Simulation summary

crystal	symmetry	system	functional	remark	result
dissociation of Co(CO)3(NO)* into Co(CO)3* and NO* on the Co/Si-terminated CoSi(100) surface precovered with 13.7 Si atoms per nm²	-	1.17 nm² cell	harmonic transition-state theory on optB88-vdW//rev-vdW-DF2	the same calculation in rev-vdW-DF2 missed its lab check on clean surfaces' barriers; the surface itself rearranges; may be too fast, as any rise to the separated fragments isn't counted	log10 of the reactive sticking coefficient at 300 °C 0.0
non-crystalline In–Ga–Zn oxide with [In]:[Ga]:[Zn] = 3:2:1	-	O atom (bonded to 1 In, 1 Ga and 1 Zn; 2.88 Å from the defect) at interstitial H (charge -1; as H on metal; nearest metals In at 1.8 Å, In at 2.2 Å, Zn at 2.8 Å, In at 3.2 Å and Ga at 3.4 Å)	DFT-r2SCAN	not checked against measurements; a learned potential made the glass; usually not the lowest form at this charge; without the cell's charged background, about 0.2 eV higher per unit of positive charge; with the core hole its sign may differ	initial-state oxygen 1s core-electron binding energy minus its mean value in the film without defects -0.23 eV; initial-state O 1s core-level shift (CLS) from the same atom's binding energy in the pristine structure -0.16 eV
hydroxylated anatase TiO2(001), with 4.7 terminal OH per nm²	-	surface Ti atom (bonded to 6 O; 1.4 Å below the adsorbate-free surface's top heavy atom) beside intact adsorbed Si(nPr)(OMe)3, coverage 0.78 per nm²	r2SCAN+rVV10	the real surface's full reconstruction is left out	Ti-O bond length (min) 1.80 angstrom; longest Ti–O bond length 2.17 angstrom
tetragonal (P42/nmc) phase of HfO2 doped with Be on 3.12% of cation sites, with 1.56% of the O sites vacant for charge compensation	-	clamped to the polar phase's (111) plane at 0% biaxial strain, in its own lowest orientation, one quasi-random Hf31BeO63 cell	r2SCAN+rVV10	the tetragonal cell is distorted, and is tetragonal only on average	average bond distance of Be to its bonded neighbors 1.661 angstrom
amorphous In-Zn oxide (In:Zn = 1:5)	-	In atom (bonded to 5 O at 2.07 to 2.28 Å), defect-free, quenched sample 4	r2SCAN with semicore states	such values missed their lab check, which had only other elements; a learned potential made the glass; the sign means little, as η is near 1	quadrupole coupling constant C_Q of ¹¹⁵In -107 MHz
titanium disilicide (TiSi2)	Fddd, #70	bound Ar–vacancy pair, with the vacancy on the Ti site,, Ar next to 4 Ti and 10 Si, one Si atom moved from its own site to a site of Ti	DFT-r2SCAN	-	Bader charge on Ar -0.21 e; V_Bader(Ar) 16.0 Å^3
Si-Si bond of the silicon cluster model Si(OH)3-Si(OH)3 undergoing oxidation by HO2⁻ in aqueous solution	-	3 further explicit waters, etchant at 1 mol/L, multistep oxidation	ωB97M-V/C-PCM//B3LYP-D4	this method missed its lab check; the change with temperature is unreliable	log10 of the Eyring rate constant per bond (s⁻¹) at 80 °C and 1 M etchant 9.6
one-layer GaInS2Se sheet isostructural with α-In2Se3, atomic layers S-Ga-Se-In-S counted from the bottom	-	relaxed from a polar start, fourfold metal below and sixfold above	DFT-PBEsol	not checked against measurements	unit-cell parameter 3.785 angstrom; thickness measured from the bottom atomic plane to the top atomic plane 6.29 angstrom; height of the central anion layer above the metals' mean position 0.288 angstrom; P_2D (out of plane, positive upward) -12.40 pC/m; electric potential of the vacuum above relative to the vacuum below -1.401 V